- rhombohedral HfTi5AlC3 in R3m, rhombohedral, substitutional Zr on the Hf site, 1 of 4 replaced: r2SCAN+SOC (remark: doubtful: it includes the strain energy of another functional's geometry) substitution energy E_sub 0.0 eV
- hexagonal Ti5Rh3 in P6_3/mcm, hexagonal, substitutional Zr on the Ti site (8-fold site), 1 of 20 replaced: PET-OMat-S (machine-learned potential) substitution energy E_sub 0.5 eV
- Nb4ZnC2P in P-6m2, Au substituting for Zn, 1 in 4: optB88-vdW (remark: doubtful: it includes the strain energy of another functional's geometry) substitution energy E_sub -0.2 eV
- Sc3RhGa3Si2 in P31m, Mg substituting for Sc, 1 in 9: r²SCAN substitution energy E_sub 1.5 eV
- hexagonal Hf4GaSnN2 in P-6m2, hexagonal, substitutional Ta on the Hf site (site 2 of 2), 1 of 16 replaced: rev-vdW-DF2 (remark: doubtful: it includes the strain energy of another functional's geometry) substitution energy E_sub 1.1 eV
- Sc5Ru4Ga in P4/mmm, Zn substituting for Ga, 1 in 4: r2SCAN+SOC (remark: doubtful: it includes the strain energy of another functional's geometry) substitution energy E_sub 0.5 eV
- rhombohedral ordered Ta0.25Nb0.75Fe2 in R3m, rhombohedral, substitutional Al on the Fe site (site 2 of 4), 1 of 32 replaced: PBEsol substitution energy E_sub -0.5 eV
- rhombohedral Ba2LaTaO6 in R-3, rhombohedral, substitutional S on the O site, 1 of 18 replaced: r²SCAN substitution energy E_sub 2.7 eV
- tetragonal SrMg2SnSi in I4mm, tetragonal, substitutional Ga on the Sn site, 1 of 5 replaced: PBEsol substitution energy E_sub 0.1 eV
- tetragonal Sc2PdAu in P4/mmm, tetragonal, substitutional Zr on the Sc site, 1 of 16 replaced: PET-OMAD-S (machine-learned potential) substitution energy E_sub 0.7 eV
- hexagonal KLiS in P6_3/mmc, hexagonal, substitutional Cl on the S site, 1 of 8 replaced: WC (remark: doubtful: it includes the strain energy of another functional's geometry) substitution energy E_sub 0.9 eV
- tetragonal Ca2MgPt4Al3 in P-4m2, tetragonal, substitutional Pb on the Mg site, 1 of 4 replaced: PET-OMAD-S (machine-learned potential) substitution energy E_sub 1.2 eV
- rhombohedral Y3GaN in R-3m, rhombohedral, substitutional Al on the Ga site, 1 of 7 replaced: HSE06 substitution energy E_sub 0.3 eV
- cubic KNaTa2O6 in Fm-3m, cubic, substitutional Ca on the Na site, 1 of 4 replaced: PBEsol (remark: doubtful) substitution energy E_sub -1.9 eV
- diamond cubic silicon, substitutional Ir, 1 of 54 replaced: PBEsol (remark: doubtful) substitution energy E_sub 0.3 eV
- trigonal Zr2TaSiC4 in P3m1, trigonal, substitutional Ga on the Si site, 1 of 4 replaced: AM05 (remark: doubtful: it includes the strain energy of another functional's geometry) substitution energy E_sub 0.3 eV